Computed values

With r2SCAN, we obtain for a thin film exposing the (10-10) face of Sc3RhAl3Sn2 (~12 Å thick, indexed on the ordered crystal's axes, outermost Sc replaced by Zr) a workfunction of 3.80 eV.

With HSE06, we obtain for CsNa2As in Pmmn a calculated largest energy gap near the Fermi level of 0.699 eV and a calculated highest occupied to lowest unoccupied eigenvalue gap of 0.699 eV.

Calculations on a neutral Se vacancy (next to 2 Hf and 1 V) in a sheet of HfTiV2Se8 (36-atom cell) with HSE06 (remark: doubtful) yield a cell spin magnetic moment of 8.001 μ_B.

With r2SCAN, we obtain for monoclinic GaAl3AsPSb2 in Cm, monoclinic a longitudinal sound velocity v_l (polycrystalline) of 5.375 km s⁻¹, a transverse elastic wave velocity in the polycrystal of 3.104 km s⁻¹ and a θ_D^el of 349.6 K.

Calculations on rhombohedral LaCrAs2 in R-3m, rhombohedral with GAM yield a magnetic moment of 0.73 μ_B/atom.

With HSE06, we obtain for a Cl atom occupying a S lattice site (site 2 of 3) in hexagonal La3CuGeS7 in P6_3, hexagonal (substitution level 1/14) a calculated largest energy gap near the Fermi level of 2.287 eV and a calculated highest occupied to lowest unoccupied eigenvalue gap of 0.000 eV. In experiments on undoped La3CuGeS7 (hexagonal, P63), the band gap is 2.57 eV (approximate).

With AM05, we obtain for a neutral Ni-on-In antisite defect in cubic Ni4AuIn in F-43m, cubic (24 atoms/cell) (remark: not the ground state; doubtful) a density of states within about 0.4 eV of the Fermi energy of 1.266 states/eV per atom.

With r2SCAN, we obtain for cubic HoB12 (0 0 1) in Fm-3m, cubic (t_film = 7.4 Å) a calculated band gap of 0.00 eV. In experiments on bulk HoB12 (Fm-3m), the band gap is 0 eV (metallic, no gap).

Calculations on Mg5Pd4Sn in P4/mmm with SevenNet-l3i5 (machine-learned potential) yield an elastic constant C44 of 19.32 GPa, a Poisson's ratio (Voigt–Reuss–Hill average) of 0.419, a longitudinal sound velocity v_l (polycrystalline) of 4.007 km s⁻¹, a transverse elastic wave velocity in the polycrystal of 1.496 km s⁻¹ and a θ_D^el of 194.1 K.

Calculations on tetragonal MnIr2Co in P4/mmm, tetragonal with HSE03 yield a largest local spin magnetic moment μ_spin of 3.845 μ_B.

With HISS, we obtain for cubic TaMn2Si in Fm-3m, cubic a density of states within about 0.4 eV of the Fermi energy of 0.455 states/eV per atom, a near-E_F spin polarization of -99.97 % and a largest local spin magnetic moment μ_spin of 0.832 μ_B.

Calculations on an Al atom occupying a Ge lattice site (site 2 of 2) in monoclinic ordered Sn0.5Ge0.5Te in Pm, monoclinic (substitution level 1/8) with r2SCAN-L (remark: doubtful: it includes the strain energy of another functional's geometry) yield a ΔE_sub of -0.07 eV.

With HSE12s, we obtain for a 2D slab of monoclinic Hf2VS3Se3 in Cm, monoclinic (number of layers: 1) a magnetic moment of 0.18 μ_B/atom.

Calculations on yavapaiite-type BaHfP2O8 with PBEsol (remark: doubtful) yield a harmonic mean of the directional hole effective masses of 2.327 m_0.

Calculations on rhombohedral Ba2PdGe (11-20) in R3m, rhombohedral (t_film = 9.0 Å) with WC yield a workfunction of 1.92 eV.

With HSE03, we obtain for tetragonal In4GaNAs4 (1 0 0) in I-4, tetragonal (t_film = 18.2 Å) an IP of 5.19 eV.